Computed values

| crystal | space group | functional | remark | net moment [μB per atom] |
|---|---|---|---|---|
| CeCr2Si2C | P4/mmm | DFT (r2SCAN) | - | 0.61 |
| Ga₅Pt₃Sm₂ | Ibam | DFT (r2SCAN) | 4f moments left out | 0.00 |
| AlIn₂N₃ | P6₃mc | HSEsol | - | 0.00 |
| BaC₆ | P6₃/mmc | DFT (r2SCAN) | - | 0.00 |
| Mg₂NiSc | Cmcm | DFT (r2SCAN) | - | 0.00 |
| Al₂Fe₅Ga | P4/mmm | DFT (r2SCAN) | - | 0.88 |
| Dy₂O₄Sr | Pnma | r²SCAN0 | 4f moments left out | 0.00 |
| Sr2N | R-3m | DFT (r2SCAN) | - | 0.00 |
| O₂Si | I4̄2d | DFT (r2SCAN) | - | 0.00 |
| Ca₂O₄Zr | Pbam | DFT (r2SCAN) | - | 0.00 |
| O₇Si₂Tm₂ | C2/m | r²SCAN+rVV10 | 4f moments left out | 0.00 |
| C₂GaV₅ | Immm | DFT (r2SCAN) | - | 0.00 |
| N₆Ti₅Zn | C2/m | DFT-PBEsol | - | 0.00 |
| Al₂GeN₄Zn | I4̄2m | r²SCANh | - | 0.00 |
| In₃Mg₂Pd₃ | P6₃/mcm | MS2 | - | 0.00 |
| ClMnSbSe₂ | C2/m | DFT (r2SCAN) | - | 0.00 |
| Cu₂HfSe₅Sr₂ | C2/m | DFT (r2SCAN) | - | 0.00 |
| BaHSbZn | P4/nmm | r²SCAN+rVV10 | - | 0.00 |
| Fe₆GeV | R3̄m | DFT (r2SCAN) | - | 1.67 |
| Mn2FeTaO6 | R3 | DFT (r2SCAN) | - | 0.50 |